Simulation summary

With r²SCAN, we obtain for a Zn atom (bonded to 3 O; to 4 O without the defect; 2.50 Å from the defect) at an O vacancy holding two H (charge 0; as two H on metals; the missing O was bonded to 2 In and 1 Zn; nearest metals In at 2.1 Å, In at 2.5 Å, Zn at 2.5 Å, Zn at 2.6 Å and Zn at 3.7 Å) in low-density amorphous InGaZnO4 (4.75 g/cm³) (remark: such values missed their lab check; a learned potential made the glass) a quadrupole coupling C_Q of ⁶⁷Zn of 57.4 MHz and a field-gradient asymmetry η of 0.29.